Within r²SCAN molecular dynamics, one impact of a neutral 56 eV Ar atom on graphite(0001) surface (incident along the normal, aimed at a point 0.1 Å from the middle of the widest gap between the top atoms, on a line that passes 1.32 Å from C at the top and 1.36 Å from C at the top, slab at 0 K) (remark: the total energy wasn't well conserved; one trajectory, not a mean) is found to have a peak recoil kinetic energy of any single C atom in the slab of 6.98 eV.